First-principles data

r²SCAN on HSE06 geometries predicts that the (Sr_Hf–Li_i) defect complex in monoclinic HfO2 (P2_1/c, monoclinic) (defect charge 0, electron spin 1/2, point symmetry ~C1) (remark: this charge is never the stable one) has a sum of Hf atomic spin populations of -0.03 electrons, a sum of Li atomic spin populations of 0.00 electrons, a sum of O atomic spin populations of 1.02 electrons and a sum of Sr atomic spin populations of 0.01 electrons.
PBEsol on HSE06 geometries predicts that the Mn_Hf defect in ordered Hf0.5Zr0.5O2 (Pc, monoclinic) (polar orthorhombic phase, alternating Hf/Zr (001) layers, charge state -2, S = 5/2, approximately C1 symmetry) has a sum of Hf atomic spin populations of 0.03 electrons, a sum of Mn atomic spin populations of 4.53 electrons, a sum of O atomic spin populations of 0.38 electrons and a sum of Zr atomic spin populations of 0.06 electrons.
HSE06 predicts that the (Si_Hf–Si_Hf) defect complex in HfSiO4 (I4_1/amd, tetragonal) (defect charge +3, electron spin 3/2, point symmetry ~C1) has a sum of Hf atomic spin populations of -0.03 electrons, a sum of O atomic spin populations of 3.05 electrons and a sum of Si atomic spin populations of -0.03 electrons.